| Compound | Symmetry | System | Theory | Remark | Result |
|---|---|---|---|---|---|
| tetragonal GaAl2PAs2 | I-4m2 | [001] axis strained uniaxially by +1% | GFN1-xTB (tight binding) | - | volume 22.2 A^3/atom |
| InGaAl2Sb4 | P-4m2 | - | PBEsol | - | enthalpy of formation -0.10 eV per atom |
| hexagonal ZrOsSi | P-62m | in the unit cell of ZrOsGe | r2SCAN | - | mean density of states in a window of roughly ±0.2 eV centred on E_F 0.443 states/eV per atom |
| orthorhombic SbPO4 | Cmcm | - | PBEsol | doubtful | hole conductivity effective mass (directional harmonic mean) 0.635 mₑ |
| trigonal TiWSSe3 | P3m1 | - | GFN1-xTB (tight binding) | doubtful: it relaxed to a cell whose proportions differ from the given one's by over 8% | volume 18.3 A^3/atom |
| rhombohedral Ca2NiPt3 | R-3m | - | PBEsol | - | softest optical mode frequency at q = 0 (negative if unstable) 76.73 cm-1 |
| cubic TaVMoRh | F-43m | - | SCAN | - | enthalpy of formation -0.32 eV per atom |
| orthorhombic Sr2Mg2PdPtSi4 | C222 | biaxially strained by +1.5% in the (100) plane | PET-OMat-S (machine-learned potential) | without LO-TO splitting | highest-frequency Γ mode without LO–TO splitting 362 cm-1 |
| tetragonal HfTiCu | I4mm | uniaxially strained by +3% along [100], zero transverse strain | PET-OMat-S (machine-learned potential) | without LO-TO splitting | highest-frequency Γ mode without LO–TO splitting 232 cm-1 |
| trigonal NiAuSn2 | P-3m1 | - | r2SCAN+rVV10 | - | mean density of states in a window of roughly ±0.4 eV centred on E_F 0.423 states/eV per atom; ΔH_mix relative to AuSn (P63/mmc) and NiSn (P63/mmc) -30.97 meV atom⁻¹ |
| trigonal BeMn2O8 | P-3m1 | - | HSE06+D3 | without LO-TO splitting | highest-frequency Γ mode without LO–TO splitting 1121 cm-1 |
| tetragonal HgTlCl | P4/nmm | - | PET-OMat-S (machine-learned potential) | - | volume 33.5 A^3/atom |
| trigonal SrGe2Se3 | P-3m1 | - | r2SCAN | doubtful | one-third of the trace of the high-frequency dielectric tensor 13.28; zero-frequency electronic refractive index (directional average) 3.644 |
| tetragonal CrFeIr2 | I-4m2 | - | HSE06 | - | volume 13.8 A^3/atom |
| 1T-TaSe2 | P-3m1 | - | rev-vdW-DF2 | - | softest optical mode frequency at q = 0 (negative if unstable) 150.1 cm-1 |
| orthorhombic Ca2PdNiZn | Imm2 | biaxially strained by +3% in the (001) plane | vdW-DF3-opt1 | - | mean density of states in a window of roughly ±0.2 eV centred on E_F 0.480 states/eV per atom; elastic strain energy 9.946 meV atom⁻¹; mean in-plane stress (negative in compression) 2.979 GPa |
| rhombohedral TiNb2Si2C5 | R3m | - | r2SCAN | - | enthalpy of formation -0.07 eV per atom |
| rhombohedral Sr2SbI | R-3m | - | PBEsol | - | bulk modulus B_0 24 GPa |
| tetragonal Sc4NbV3Si4 | I-42m | - | MACE-MPA-0 (machine-learned potential) | doubtful: the cell and its end members may not have kept one structure | ΔH_mix relative to ScNbSi (P4/nmm) and ScVSi (P4/nmm) -6.400 meV atom⁻¹ |
| orthorhombic TaMnPt2 | Fmmm | - | r2SCAN | - | unit cell dimension a 5.553 Å; lattice constant b 5.557 Å; c-axis lattice parameter 7.891 Å; ρ_calc 17.08 g/cm^3; nearest-neighbor distance averaged over all atoms 2.776 Å; average distance from Mn to its 12 nearest neighbors 2.782 Å |
| cubic LiHfIrPb | F-43m | - | PBEsol | - | hole conductivity effective mass (directional harmonic mean) 0.585 mₑ; Voigt–Reuss–Hill shear modulus 63.37 GPa; Young's modulus (Voigt–Reuss–Hill average) 165.7 GPa; elastic tensor component C11 195.7 GPa; elastic tensor component C12 116.9 GPa |
| tetragonal Ni5SbTe2 | I4/mmm | - | r2SCAN+rVV10 | - | mean density of states in a window of roughly ±0.2 eV centred on E_F 0.653 states/eV per atom |
| tetragonal LaAu2ZnSi | I-4m2 | in the unit cell of LaAu2ZnAl | PBEsol | - | mean density of states in a window of roughly ±0.2 eV centred on E_F 0.494 states/eV per atom; unscreened plasma energy averaged over polarisation directions 4.525 eV; basal-plane Drude plasma energy ħω_p 4.862 eV; intraband plasma frequency ω_p (E ∥ c) 3.764 eV; product of resistivity and electron mean free path, averaged over directions 14.86 10⁻¹⁶ Ω m²; in-plane ρ_0 × λ (⊥ c) 12.76 10⁻¹⁶ Ω m² |
| rhombohedral SrGa2B2O7 | R32 | - | HSE06 | - | computed minimum vertical band gap 5.746 eV |
| rhombohedral Y2PtAl3 | R-3m | - | HSE06 | - | mean density of states in a window of roughly ±0.2 eV centred on E_F 0.480 states/eV per atom |
| hexagonal Ta4WN5 | P-6m2 | - | PBEsol | - | volume 10.5 A^3/atom |
| rhombohedral YCd | R-3m | - | r2SCAN | - | unit cell dimension a 5.286 Å; c-axis lattice parameter 6.476 Å; ρ_calc 6.399 g/cm^3; nearest-neighbor distance averaged over all atoms 3.237 Å; average distance from Y to its 8 nearest neighbors 3.237 Å |
| Co3ZnC | Pm-3m | - | HSE06 | doubtful; without LO-TO splitting | highest-frequency Γ mode without LO–TO splitting 720 cm-1 |
| trigonal Ga3AsSb2 | P3m1 | - | r2SCAN | - | volume 26.8 A^3/atom |
| L12 FeCu3 | - | - | r2SCAN | not the ground state; doubtful | softest optical mode frequency at q = 0 (negative if unstable) 165.4 cm-1 |
| cubic LiCaCoH6 | F-43m | - | LDA | - | volume 8.0 A^3/atom |
| NbAlN2 | P3m1 | - | PBEsol | - | mean density of states in a window of roughly ±0.2 eV centred on E_F 0.444 states/eV per atom; average v_F 3.091 10⁵ m/s; unscreened plasma energy averaged over polarisation directions 3.210 eV; basal-plane Drude plasma energy ħω_p 3.250 eV; intraband plasma frequency ω_p (E ∥ c) 3.127 eV; product of resistivity and electron mean free path, averaged over directions 16.64 10⁻¹⁶ Ω m² |